First-principles data

Mg₂Zn₄Se₃Te₃ (space group P3m1) by MACE-MPA-0+D3(BJ) (machine-learned potential) -> shear modulus (Hill average) 17.12 GPa, Young's modulus (Hill average) 46.01 GPa, elastic constant C11 74.24 GPa, elastic constant C12 40.47 GPa, elastic constant C13 30.10 GPa, elastic constant C33 91.01 GPa
Ga3PAsSb (space group Cm) by PET-OMat-S (machine-learned potential) -> shear modulus (Hill average) 35.35 GPa, Young's modulus (Hill average) 87.68 GPa
ZrGeO4 (space group P-421m) by SevenNet-l3i5 (machine-learned potential) -> shear modulus (Hill average) 95.42 GPa, Young's modulus (Hill average) 245.9 GPa, elastic constant C11 241.9 GPa, elastic constant C12 154.1 GPa, elastic constant C13 144.1 GPa, elastic constant C33 420.5 GPa
cadmium selenide (CdSe) (space group F-43m), in the unit cell of CdS by PBE+D3(BJ) -> shear modulus (Hill average) 7.26 GPa, Young's modulus (Hill average) 21.18 GPa, elastic constant C11 88.89 GPa, elastic constant C12 82.84 GPa, elastic constant C44 12.87 GPa [measured: CdSe (F-43m): Young's modulus 53 GPa (film, on GaSb (211)B substrate, nanoindentation); unstrained CdSe (P63mc): shear modulus 15.3 GPa]